DFT results

RPBE predicts that a single Cu adatom on Cu(100) under 3% of biaxial compression (remark: the same calculation in r2SCAN+rVV10 missed its lab check on metal adatoms) has an energy of adsorption from the free atom (negative for stable adsorption) of -2.495 eV.
RPBE predicts that a single W adatom on Ru(0001) with a quarter monolayer of C (remark: the same calculation in r2SCAN+rVV10 missed its lab check on metal adatoms; the adatom is metastable, as it's lower once it enters or rearranges the surface; the added element's arrangement is assumed) has an energy of adsorption from the free atom (negative for stable adsorption) of -6.366 eV.
r2SCAN+rVV10 gives a single Cu adatom on Mo(110) with W in a quarter of its top layer (remark: this method missed its lab check on metal adatoms; the added element's arrangement is assumed) an energy of adsorption from the free atom (negative for stable adsorption) of -3.823 eV.
GGA-PBEsol predicts that a single aluminum atom on the (110) face of tungsten (remark: the same calculation in r2SCAN+rVV10 missed its lab check on metal adatoms) has an energy of adsorption from the free atom (negative for stable adsorption) of -4.317 eV.
rev-vdW-DF2 gives a single Zr atom adsorbed on graphene (remark: the same calculation in r2SCAN+rVV10 missed its lab check on metal adatoms) an energy of adsorption from the free atom (negative for stable adsorption) of -2.157 eV.